compound, space group, system, method, remark, log₁₀ solubility of H (H/host atomic ratio) at 100 °C, log₁₀ solubility of H (H/host atomic ratio) at 400 °C, log₁₀ solubility of H (H/host atomic ratio) at 800 °C
cubic Ta, No. 229, "interstitial hydrogen, P_H2 = 1 bar, solid solution only, compounds not considered", DFT-r2SCAN, "beyond the dilute limit, so only a formal value", 3.1, 0.4, -0.8
cubic ScAl3, No. 221, "interstitial hydrogen, P_H2 = 1 bar, solid solution only, compounds not considered", r²SCAN+rVV10 on rescaled r²SCAN geometries, not checked against measurements, -11.9, -7.8, -5.9